Computed values

SevenNet-l3i5 (machine-learned potential) gives MgZnSiO₄ in Imma, No. 74 a volume of 9.9 Å³ per atom. PBE gives InAlO₃ in R3m, No. 160 a volume of 11.2 Å³ per atom.